Simulation summary

Formula, Space group, Case, Method, Workfunction [eV]
intermetallic Pd2Al(110) surface, "I4/mmm, tetragonal", 14.5 Å film, r2SCAN meta-GGA, 4.7